## Al2SbAs (P-4m2, #115), substitutional erbium impurity at the aluminum site (ErAl), ordered alloy
DD-RSH-CAM results
distance from the Er atom to its nearest neighbour, As (charge 0): 2.74 Å
displacement of the Er atom from the lattice site (charge 0): 0.21 Å